Within DFT (PBEsol), tetragonal Ta4BN in No. 119 is found to have an elastic tensor component C33 of 215.2 GPa, an elastic tensor component C44 of 79.57 GPa, a Drude plasma energy ħω_p averaged over directions of 3.355 eV, a Drude ħω_p (ab-plane component) of 3.780 eV, a Drude ħω_p (c-axis component) of 2.280 eV and a bulk resistivity × MFP, directional mean of 13.74 10⁻¹⁶ Ω m².
tetragonal CoMo2Nb3 in No. 123 was studied in DFT (PBEsol), where its elastic tensor component C33 equals 372.8 GPa, its elastic tensor component C44 equals 36.94 GPa, its ν_VRH equals 0.373, its isotropic aggregate VP equals 5.719 km/s, its vt (polycrystal) equals 2.575 km/s and its Debye temperature ΘD from the average sound velocity equals 346.5 K.
Within DFT (PBEsol), trigonal SnSrSeO6 in No. 149 is found to have an elastic tensor component C33 of 113.9 GPa, an elastic tensor component C44 of 40.77 GPa, a ν_VRH of 0.296, an isotropic aggregate VP of 5.664 km/s, a vt (polycrystal) of 3.048 km/s and a Debye temperature ΘD from the average sound velocity of 423.9 K.
hexagonal Sn4GaZnRh6 in No. 191 was studied in r2SCAN meta-GGA, where its elastic tensor component C33 equals 283.0 GPa, its elastic tensor component C44 equals 66.08 GPa, its ν_VRH equals 0.312, its isotropic aggregate VP equals 5.040 km/s, its vt (polycrystal) equals 2.635 km/s and its Debye temperature ΘD from the average sound velocity equals 330.3 K.
SrCuNiP2 in I-4m2 was studied in DFT (PBEsol), where its elastic tensor component C33 equals 169.2 GPa, its elastic tensor component C44 equals 94.61 GPa, its Drude plasma energy ħω_p averaged over directions equals 4.132 eV, its Drude ħω_p (ab-plane component) equals 4.165 eV, its Drude ħω_p (c-axis component) equals 4.066 eV and its bulk resistivity × MFP, directional mean equals 17.19 10⁻¹⁶ Ω m².
YAuIn5 in P4/mmm was studied in DFT (PBEsol), where its elastic tensor component C33 equals 84.21 GPa, its elastic tensor component C44 equals 13.01 GPa, its ν_VRH equals 0.386, its isotropic aggregate VP equals 3.217 km/s, its vt (polycrystal) equals 1.387 km/s and its Debye temperature ΘD from the average sound velocity equals 162.2 K.
tetragonal PdY2N2 in No. 139 was studied in DFT (PBEsol), where its elastic tensor component C33 equals 351.0 GPa, its elastic tensor component C44 equals 58.13 GPa, its ν_VRH equals 0.261, its isotropic aggregate VP equals 6.229 km/s, its vt (polycrystal) equals 3.543 km/s and its Debye temperature ΘD from the average sound velocity equals 478.7 K.
trigonal V3WN4 in No. 156 was studied in HSE06 hybrid DFT, where its elastic tensor component C33 equals 570.5 GPa, its elastic tensor component C44 equals 39.22 GPa, its ν_VRH equals 0.397, its isotropic aggregate VP equals 6.946 km/s, its vt (polycrystal) equals 2.875 km/s and its Debye temperature ΘD from the average sound velocity equals 440.1 K.
Within DFT (PBEsol), TiNbSn2As2 in P4mm is found to have an elastic tensor component C33 of 239.7 GPa, an elastic tensor component C44 of 42.94 GPa, a ν_VRH of 0.277, an isotropic aggregate VP of 5.100 km/s, a vt (polycrystal) of 2.832 km/s and a Debye temperature ΘD from the average sound velocity of 349.5 K.
rhombohedral Al4CuIr2 in No. 166 was studied in HSE06 hybrid DFT, where its elastic tensor component C33 equals 289.9 GPa, its elastic tensor component C44 equals 64.60 GPa, its ν_VRH equals 0.299, its isotropic aggregate VP equals 5.549 km/s, its vt (polycrystal) equals 2.971 km/s and its Debye temperature ΘD from the average sound velocity equals 404.3 K.
Within DFT (PBEsol), rhombohedral Cu4NaP3 in No. 166 is found to have an elastic tensor component C33 of 98.71 GPa, an elastic tensor component C44 of 26.27 GPa, a ν_VRH of 0.323, an isotropic aggregate VP of 4.734 km/s, a vt (polycrystal) of 2.421 km/s and a Debye temperature ΘD from the average sound velocity of 322.9 K.
rhombohedral Cu2V2C in No. 166 was studied in DFT (PBEsol), where its elastic tensor component C33 equals 248.9 GPa, its elastic tensor component C44 equals 66.33 GPa, its Drude plasma energy ħω_p averaged over directions equals 3.554 eV, its Drude ħω_p (ab-plane component) equals 3.568 eV, its Drude ħω_p (c-axis component) equals 3.526 eV and its bulk resistivity × MFP, directional mean equals 10.48 10⁻¹⁶ Ω m².
Within DFT (PBEsol), tetragonal ordered CdGe0.5Si0.5P2 in No. 82 is found to have an elastic tensor component C33 of 103.3 GPa, an elastic tensor component C44 of 51.67 GPa, a ν_VRH of 0.287, an isotropic aggregate VP of 5.461 km/s, a vt (polycrystal) of 2.982 km/s and a Debye temperature ΘD from the average sound velocity of 356.1 K.
Within HSE06 hybrid DFT, hexagonal V2HfB6 in No. 191 is found to have an elastic tensor component C33 of 480.3 GPa, an elastic tensor component C44 of 236.8 GPa, a ν_VRH of 0.164, an isotropic aggregate VP of 9.035 km/s, a vt (polycrystal) of 5.727 km/s and a Debye temperature ΘD from the average sound velocity of 921.6 K.
Within DFT (PBEsol), trigonal B5Al3P5As3 in No. 156 is found to have an elastic tensor component C33 of 313.1 GPa, an elastic tensor component C44 of 50.92 GPa, a ν_VRH of 0.245, a calculated Vickers hardness (empirical relation) of 10.38 GPa, an isotropic aggregate VP of 7.646 km/s and a vt (polycrystal) of 4.443 km/s.
rhombohedral CuSr2O2I in No. 166 was studied in DFT-LDA, where its elastic tensor component C33 equals 90.47 GPa, its elastic tensor component C44 equals 17.60 GPa, its ν_VRH equals 0.338, its isotropic aggregate VP equals 4.135 km/s, its vt (polycrystal) equals 2.044 km/s and its Debye temperature ΘD from the average sound velocity equals 242.6 K.